DFT results

Q: What does r2SCAN+rVV10 give for Hf₅MoCo₄ (P4/mmm) ([100]–[001] shear strain: +3%)?
A: The density of electronic states g(E) within roughly 0.2 eV on either side of the Fermi level is 0.574 states/eV per atom, the near-EF spin polarization is 31.15 % and the maximum local spin moment is 1.414 μB.

Task: estimate the LDA result for FeGaIn (Pmmm) (at the lattice parameters of FeGaAl).
Answer: density of electronic states g(E) within roughly 0.2 eV on either side of the Fermi level 0.636 states/eV per atom, Fermi velocity averaged over the Fermi surface 4.549 10⁵ m/s and maximum local spin moment 0.000 μB

Task: estimate the r²SCAN result for Ni3Cd (I4/mmm) (on the lattice of Ni3Zn).
Answer: density of electronic states g(E) within roughly 0.2 eV on either side of the Fermi level 0.727 states/eV per atom, near-EF spin polarization -55.18 % and maximum local spin moment 0.414 μB

Task: estimate the rev-vdW-DF2 result for Ca2TaIr4Si3 (P-4m2).
Answer: density of electronic states g(E) within roughly 0.2 eV on either side of the Fermi level 0.593 states/eV per atom

Q: What does rev-vdW-DF2 give for CdI2-type zirconium ditelluride (+2% [11-20] uniaxial strain)?
A: The density of electronic states g(E) within roughly 0.2 eV on either side of the Fermi level is 0.321 states/eV per atom, the Fermi velocity averaged over the Fermi surface is 4.533 10⁵ m/s, the strain energy is 2.280 meV/atom and the tension-positive uniaxial stress is 1.293 GPa.

Task: estimate the vdW-DF-cx result for ReMn₂Ga (Fm-3m) (remark: doubtful: the average over energy may be far from the value at the Fermi level itself, and can even change the other way).
Answer: density of electronic states g(E) within roughly 0.2 eV on either side of the Fermi level 0.678 states/eV per atom

Q: What does r²SCAN give for CuHf (Pm-3m)?
A: The density of electronic states g(E) within roughly 0.2 eV on either side of the Fermi level is 1.532 states/eV per atom and the Fermi velocity averaged over the Fermi surface is 2.507 10⁵ m/s.

Q: What does HSE give for YFeIn (C2/m) (at 4 GPa) (remark: doubtful: it relaxed to a cell whose proportions differ from the given one's by over 8%)?
A: The density of electronic states g(E) within roughly 0.2 eV on either side of the Fermi level is 0.408 states/eV per atom, the near-EF spin polarization is 3.18 % and the maximum local spin moment is 2.873 μB.

Task: estimate the LDA result for SnPt₂SSe₅ (P3m1) (remark: doubtful: it relaxed to a cell whose proportions differ from the given one's by over 8%).
Answer: density of electronic states g(E) within roughly 0.2 eV on either side of the Fermi level 0.178 states/eV per atom

Q: What does GGA-PBEsol give for YCr₄C₄ (I4/m)?
A: The density of electronic states g(E) within roughly 0.2 eV on either side of the Fermi level is 0.844 states/eV per atom, the near-EF spin polarization is 2.33 % and the maximum local spin moment is 0.075 μB.

Q: What does GGA-PBEsol give for Zr₃TiC₂Sn₂ (P3m1) (+3.6% [11-20] uniaxial strain)?
A: The density of electronic states g(E) within roughly 0.2 eV on either side of the Fermi level is 0.434 states/eV per atom, the strain energy is 12.06 meV/atom and the tension-positive uniaxial stress is 6.486 GPa.

Task: estimate the SOGGA result for vanadium dioxide (Fmm2) (at the lattice parameters of TaO₂).
Answer: density of electronic states g(E) within roughly 0.2 eV on either side of the Fermi level 0.486 states/eV per atom, Fermi velocity averaged over the Fermi surface 1.691 10⁵ m/s, near-EF spin polarization -52.53 % and maximum local spin moment 0.586 μB

Task: estimate the GGA-PBEsol result for Cu₂TeSe₆ (P-31m) (remark: doubtful).
Answer: density of electronic states g(E) within roughly 0.2 eV on either side of the Fermi level 0.577 states/eV per atom

Task: estimate the HSE result for BaCrSe₃ (Pm-3m) (remark: not the ground state).
Answer: density of electronic states g(E) within roughly 0.2 eV on either side of the Fermi level 0.335 states/eV per atom, near-EF spin polarization 10.52 % and maximum local spin moment 2.942 μB

Task: estimate the GGA-PBEsol result for Cr₃Au₅ (Cmmm) ((001) biaxial strain, ε = +1.5%) (remark: not the ground state).
Answer: density of electronic states g(E) within roughly 0.2 eV on either side of the Fermi level 0.806 states/eV per atom, near-EF spin polarization 46.04 %, maximum local spin moment 3.592 μB, strain energy 3.520 meV/atom and average in-plane stress (σxx + σyy)/2 (tensile > 0) 2.265 GPa

Task: estimate the SCAN result for TiNiCu₂ (F-43m).
Answer: density of electronic states g(E) within roughly 0.2 eV on either side of the Fermi level 0.756 states/eV per atom and Fermi velocity averaged over the Fermi surface 3.653 10⁵ m/s